First-principles data

A 2D sheet of Se1 Te2 (two layers, parallel, Te over Se) was studied in LDA (remark: doubtful), where its EA equals 5.4 eV. A sheet of PbZnSeTe (two layers, turned 180°, Se over Te) was studied in HSE06+D3 (remark: doubtful), where its EA equals 4.2 eV. A sheet of Sb2S2Te (two layers, parallel, S over Te) was studied in HSE06+D3, where its EA equals 4.7 eV. A 2D sheet of Ag2 Br1 I1 (two layers, turned 180°, I over Br) was studied in HSE06@PBE (remark: doubtful), where its EA equals 4.5 eV. A 2D sheet of At2 Pb1 (two layers, turned 180°, At over At) was studied in SCAN+rVV10, where its EA equals 3.9 eV. A sheet of In2SeS (two layers, turned 180°, S over Se) was studied in LDA (remark: doubtful), where its EA equals 4.6 eV. A sheet of BSe (two layers, parallel, Se over B) was studied in r2SCAN+rVV10, where its EA equals 3.0 eV. Within LDA, a sheet of CdBr2 (two layers, parallel, Br over a deeper Br) is found to have an EA of 4.3 eV. A 2D sheet of Ga1 Se1 (two layers, parallel, Se over a deeper Se) was studied in r2SCAN+D3(BJ), where its EA equals 3.8 eV. Within HSE06+D3, a 2D sheet of Br1 Lu1 O1 is found to have an EA of 2.8 eV. A 2D sheet of As2 S1 Te2 (two layers, parallel, Te over S) was studied in LDA, where its EA equals 4.4 eV. Within HSE03, a 2D sheet of F2 Np1 O2 (two layers, parallel, O over F) is found to have an EA of 6.2 eV. Within rVV10, a 2D sheet of H1 Se2 V1 (two layers, parallel, Se over Se) is found to have an EA of 4.6 eV. Within LDA, a 2D sheet of Ni1 O2 (two layers, turned 180°, O over Ni) is found to have an EA of 7.2 eV. Within r2SCAN+D3(BJ), a 2D sheet of H1 I1 Se1 Zr1 (two layers, turned 180°, Se over H) (remark: doubtful) is found to have an EA of 2.6 eV. Within r2SCAN+rVV10, a 2D sheet of Ge1 Sn1 Te2 (two layers, parallel, Sn over Te) (remark: doubtful) is found to have an EA of 4.8 eV. A sheet of Sc2Se3 (two layers, parallel, Se over Sc) was studied in mTASK, where its EA equals 4.3 eV. Within r2SCAN, a sheet of GeP (two layers, parallel, P over Ge) is found to have an EA of 4.6 eV. A 2D sheet of Hg1 Se2 Sn1 was studied in r2SCAN+D3(BJ) (remark: doubtful), where its EA equals 4.3 eV. Within r2SCAN+rVV10, a 2D sheet of H1 Nb1 S2 (two layers, turned 180°, S over Nb) is found to have an EA of 4.4 eV. A 2D sheet of Ca1 Cl1 S1 Tl1 (two layers, parallel, Tl over Cl) was studied in r2SCAN+rVV10 (remark: doubtful), where its EA equals 6.0 eV. Within rVV10, a 2D sheet of Cl1 Cr1 S1 (two layers, parallel, Cl over Cr) (remark: doubtful) is found to have an EA of 5.5 eV. A 2D sheet of Ga1 In1 S1 Se2 (two layers, turned 180°, Se over Ga) was studied in HSE06+D3(BJ) (remark: doubtful: the run may have ended in a false, metastable or unconverged electronic or spin state), where its EA equals 3.6 eV. A 2D sheet of Ca2 In2 S5 (two layers, turned 180°, S over S) was studied in HSE12, where its EA equals 4.3 eV. A 2D sheet of Bi2 Po2 S1 (two layers, parallel, Po over Po) was studied in HSE06+D3, where its EA equals 4.2 eV. A 2D sheet of P1 Si1 (two layers, parallel, P over Si) was studied in HSEsol, where its EA equals 4.4 eV. Within PBEsol+D3(BJ), a 2D sheet of Al1 Ga1 S1 Se1 (two layers, turned 180°, Se over S) (remark: doubtful) is found to have an EA of 3.7 eV. A sheet of SnAt2 (two layers, turned 180°, At over Sn) was studied in sX-LDA, where its EA equals 4.2 eV. A 2D sheet of Ga2 Mg2 S5 (two layers, parallel, S over Ga) was studied in HISS, where its EA equals 3.5 eV.